According to DFT-PBEsol, the (010) surface of In2Te2S [Cm] (8.5 Å film) has an ionization potential (IP) of 5.49 eV.

At the DFT-PBEsol level, Te substituting for As in In3P2As [I-4m2] (1 in 5) shows a calculated HOMO-LUMO gap of 0.000 eV.

At the RPBE+D3 level, the (11-20) surface of Ga2S3 [R-3] (6.2 Å film) (remark: doubtful: the cells may differ in a second way, such as a distortion that only some of them made, so their differences needn't come from the stated change) shows a conduction band minimum below the vacuum level of 4.04 eV.

According to DFT-PBEsol, orthorhombic iron tetraboride(010) surface (thickness t = 13.2 Å) (remark: doubtful) has a largest atomic spin magnetic moment of 0.458 μB.

According to PBE+D3(BJ), neutral antisite Nb on the W sublattice (NbW) in NbWSe₂Te₂ [P3m1, no. 156] (supercell of 24 atoms) (remark: doubtful) has a near-Fermi-level density of states (DOS, window half-width ≈ 0.4 eV) of 0.594 states/eV per atom.

At the r²SCAN+D3(BJ)-ATM level, MoSeTe [Pnma, no. 62] shows a volume per atom of 23.6 Å³ per atom.

At the AM05 level, the (0001) surface of W4Mo [R-3m] (13.6 Å film) (remark: doubtful: it includes the strain energy of another functional's geometry) shows a specific surface energy of 4.10 J/m².

At the DFT (LDA) level, a neutral vacant Te site (VTe) in germanium monotelluride (GeTe) [Cm, no. 8] (Ge-rich chemical potentials, 32 atoms per supercell, biaxial ε∥ = -1.6% in (101̄0)) shows an E_f of 2.26 eV.

According to DFT-r2SCAN, the (100) surface of α-PbO2-type GeO2 [Pbcn] (6.5 Å film) (remark: doubtful) has a calculated bandgap of 2.59 eV. Experiment gives bulk GeO2 (amorphous) an optical gap of 5.63 eV.

At the DFT-PBE level, Ag₂In₂AsBr [Pmn2₁, no. 31] shows a calculated HOMO-LUMO gap of 0.000 eV.

At the DFT-PBE level, PdNiGe₂(010) surface [Pmn2₁, no. 31] (thickness t = 16.7 Å) shows a near-Fermi-level density of states (DOS, window half-width ≈ 0.2 eV) of 0.443 states/eV per atom.

At the DFT-PBEsol level, a neutral vacant Mo site (VMo) (next to 3 S and 3 Te) in WMoS₂Te₂ [P3m1, no. 156] (supercell of 36 atoms) shows a total spin moment per cell of 0.000 μB and a largest atomic spin magnetic moment of 0.000 μB.